First-principles data

Compound, Symmetry, Case, Theory, Remark, Result, expt.
La10Sn3Sb3, P-62m, -, WC, -, DOS within ~0.4 eV of EF 1.068 states/eV per atom, -
ZnSiO3, Pnc2, -, PBEsol, -, E_f -2.10 eV per atom, "ZnSiO3 (phase not stated): formation enthalpy = -306.95 kcal/mol, or -2.6621 eV/atom (298 K)"
MgGaAlO4, C2/m, "V_{O}^× center (next to 3 Ga and 2 Mg), 42-atom supercell, elemental reference states", r²SCAN+D3(BJ), doubtful: it includes the strain energy of another functional's geometry, energy of formation 5.55 eV, -
orthorhombic AgCNS, -, -, r2SCAN, -, CBM effective mass 0.81 m0, -